Computed values

When rhombohedral Ge7STe6 (space group R-3m) is calculated with GGA-PBEsol, the elastic constant C44 is 67.05 GPa, the ν_VRH is 0.194, the speed of sound (longitudinal, polycrystalline) is 4.302 km s⁻¹, the transverse wave speed cT in a polycrystalline solid is 2.651 km s⁻¹ and the Debye temperature from elastic wave velocities is 299.1 K.
When Na2SnZrS4 (space group P2/m) (on the lattice of Na2SnZrSe4) is calculated with PET-OMAD-S (machine-learned potential), the frequency of the lowest Γ-point optical mode (negative values denote imaginary frequencies) is 34.20 cm^-1.
We ran r²SCAN on tetragonal CaCu4Zn2 (space group I4/mmm) and found that its density of states N(E) averaged over approximately EF ± 0.2 eV is 0.335 states/eV per atom.
When trigonal ordered ZnS0.25Se0.75 (space group P3m1) is calculated with r²SCAN, the average volume per atom is 22 Å³ per atom.
We ran rVV10 on Sn2Te3 (space group R-3m) and found that its frequency of the lowest Γ-point optical mode (negative values denote imaginary frequencies) is 43.20 cm^-1.
When triclinic NaCuHgGeSSe3 (space group P1) is calculated with r²SCAN, the frequency of the lowest Γ-point optical mode (negative values denote imaginary frequencies) is 30.13 cm^-1.
We ran MACE-MPA-0 (machine-learned potential) on rhombohedral ordered Sn0.1Ge0.9 (space group R3m) and found that its frequency of the lowest Γ-point optical mode (negative values denote imaginary frequencies) is 41.32 cm^-1.
When orthorhombic Cs2Cu2Cl2IBr (space group Amm2) ([001] axis strained by +4.5%, remaining dimensions unchanged) is calculated with r²SCAN, the frequency of the lowest Γ-point optical mode (negative values denote imaginary frequencies) is 35.48 cm^-1.
In experiments on SrSc2O4 (Pnma), the density is 4.59 g/cm³. When cubic SrSc2O4 (space group Fd-3m) is calculated with r²SCAN, the crystal density is 4.046 g/cm3, the average nearest-neighbor distance is 2.170 angstrom, the a-axis lattice constant is 9.256 angstrom and the average of the 4 shortest interatomic distances from the Sr site is 2.326 angstrom.
We ran HSE on LiCuO (space group I4/mmm) and found that its calculated band gap Eg is 2.3 eV.
When unstrained ZnO (adamantine, P63mc) is measured, the band gap is 3.3 eV (300 K). When wurtzite ZnO (shear strain of +2.25% between the [0001] and [1-100] directions) is calculated with GGA-PBEsol, the calculated band gap Eg is 0.7 eV.
We ran HISS on LaHfIr2 (space group P4/mmm) and found that its average volume per atom is 20 Å³ per atom.
When triclinic NbTe2IBr (space group P-1) is calculated with rVV10, the frequency of the lowest Γ-point optical mode (negative values denote imaginary frequencies) is 51.02 cm^-1.
We ran rVV10 on monoclinic ZrIr2SSe5 (space group Cm) (pressure: 3 GPa) and found that its density of states N(E) averaged over approximately EF ± 0.2 eV is 0.498 states/eV per atom.
We ran GGA-PBEsol on tetragonal Ba2Cd2P2O (space group I4/mmm) (at the lattice parameters of Ba2Sr2P2O) and found that its density of states N(E) averaged over approximately EF ± 0.2 eV is 0.279 states/eV per atom.
When hexagonal CeHCl2 (space group P6_3/mmc) is calculated with rVV10, the crystal density is 4.019 g/cm3, the average nearest-neighbor distance is 2.609 angstrom, the a-axis lattice constant is 3.985 angstrom, the unit cell dimension c is 12.74 angstrom and the average of the 3 shortest interatomic distances from the Ce site is 2.301 angstrom.